Computed values

MACE-MPA-0 (machine-learned potential) predicts that Ge₂PbSi [R3m, #160] has a bulk modulus of 47 GPa.
GGA-PBE gives HfN₂Nb [P6̄m2, #187] a bulk modulus of 286 GPa.